First-principles data

When a neutral As-site vacancy (V_As) (site 3 of 5) in ordered Ga₀.₄Al₀.₆As (space group Cm) (30-atom cell) is calculated with HSE06 hybrid DFT (remark: doubtful: the run may have ended in a false, metastable or unconverged electronic or spin state), the calculated largest spacing between adjacent energy levels near the Fermi level is 1.087 eV, the calculated HOMO-LUMO gap is 0.000 eV, the M_tot per cell is 0.252 μB and the maximum local spin moment is 0.050 μB. We ran HSE06 hybrid DFT on LiNiF₃ (space group R3̄) and found that its calculated largest spacing between adjacent energy levels near the Fermi level is 6.379 eV, its calculated HOMO-LUMO gap is 6.379 eV and its maximum local spin moment is 1.782 μB.